Calculated properties

amorphous InGaZnO4 with a low mass density of 5.24 g cm⁻³, O atom (neighbours Ga at 1.83 Å (which has 4 O), Zn at 1.88 Å (3 O), Zn at 1.90 Å (3 O); 3.28 Å from the defect) at an O vacancy (charge 0; the missing O was bonded to 1 In and 2 Zn; nearest metals In at 1.7 Å, Zn at 1.7 Å, Zn at 2.9 Å, Ga at 3.1 Å and Ga at 3.3 Å) by DFT-r2SCAN (remark: not checked against measurements; a learned potential made the glass; with the core hole its sign may differ) -> initial-state oxygen 1s core-electron binding energy minus its mean value in the film without defects 0.67 eV, defect-induced initial-state shift in the O 1s binding energy of the same atom 0.61 eV